DFT results

formula; space group; functional; calculated smallest direct gap [eV]; calculated band gap with SOC [eV]; crystallographic density Dx [g/cm3]; E_hull (compound itself excluded from the hull) [meV/atom]
Cd3SnAsPSe2; Pmm2, #25; HSEsol; 0.57; 0.53; 5.54; 19